First-principles data

crystal  symmetry  system  theory  remark  result  experimental value
wurtzite GeC  P63mc  +2% biaxial strain in the (0001) plane, other dimensions held  PET-OMAD-S+D3(BJ) (machine-learned potential)  -  strain energy 14.04 meV atom⁻¹; mean biaxial stress (tension positive) 9.229 GPa  -
cubic magnesium silver antimonide  F-43m  -  LDA  -  D(E) averaged from about 0.2 eV below to about 0.2 eV above EF 0.158 states/eV per atom; avg. Fermi velocity vF 7.249 10⁵ m/s  -
PtCu3  Pm-3m  +2.4% uniaxial strain along [001]  PET-OMat-S (machine-learned potential)  without LO-TO splitting  highest phonon wavenumber at q = 0 (without LO–TO splitting) 224 1/cm  -
Be  P63/mmc  at 1.5 GPa  PBEsol  -  bulk modulus 129 GPa  Be (P63/mmc) at ambient pressure: bulk modulus = 115.1 GPa
tetragonal K2IF  P4/mmm  -  PBEsol  -  θD from the mean sound velocity 177.0 K  -
zinc-blende magnesium selenide  -  -  PBE  -  V/N 26.9 Å3/atom  -
zinc-blende aluminium phosphide  -  -  PBEsol  without LO-TO splitting  highest phonon wavenumber at q = 0 (without LO–TO splitting) 435 1/cm  zone-centre TO phonon = 13.2 THz
rhombohedral ordered Ga0.5In0.5N  R-3m  -  WC  -  V/N 11.3 Å3/atom  -